Formula; Space group; Case; Method; Remark; ⁹¹Zr isotropic hyperfine coupling constant [MHz]
monoclinic ZrO2; P21/c; aluminum dopant on a zirconium site neighboring a gallium dopant on a zirconium site, charge -1, spin 1/2, about C1 symmetry, nucleus: Zr with 7 O at 2.03 to 2.29 Å, 2.23 Å from the atom with the most spin; hybrid DFT (HSE06); "this charge is never the stable one; the isotropic part is numerically unsure by about 3 MHz; the isotropic part lacks core polarization"; 7.63